DFT results

tetragonal PtZr₂H₂ (I4/mmm, No. 139) / DFT (LDA) / density of states within about 0.2 eV of the Fermi level 0.710 states/eV per atom
monoclinic NiTa₅ (C2/m, No. 12) / DFT-PBEsol / density of states within about 0.2 eV of the Fermi level 0.892 states/eV per atom / shear modulus (Hill average) 63.18 GPa / Young's modulus (Hill average) 172.3 GPa / Poisson's ratio (Hill average) 0.364 / longitudinal speed of sound in a polycrystal 4.280 km/s / transverse speed of sound in a polycrystal 1.980 km/s
TiO₂(B) / DFT-PBEsol / bulk modulus 194 GPa [observed: TiO2 (rutile, P42/mnm): bulk modulus 213.6 GPa (single crystal, 298 K, isothermal, ultrasonic)]
orthorhombic Au₂RbPTe₄ (I222, No. 23) / DFT-r2SCAN / hole mass (harmonic mean over directions) 0.659 m_e
tetragonal Cs₂SeI₄ (I4/mmm, No. 139) / DFT (LDA) / theoretical band gap 1.33 eV
tetragonal ordered Ta₀.₅Nb₀.₅Pt₄ (P4/m, No. 83) / DFT-HSE06 / volume 15.5 Å³ per atom
orthorhombic Mo₃B₄ (Immm, No. 71), with the lattice vectors of Ta₃B₄ / PBEsol+DMFT / largest lasting moment of a d shell in the paramagnet 0.139 μB / largest instantaneous moment of a d shell 1.742 μB / mass enhancement of the quasiparticles 1.105
rhombohedral LaFBrI (R3m, No. 160) / rVV10 / formation energy -2.89 eV per atom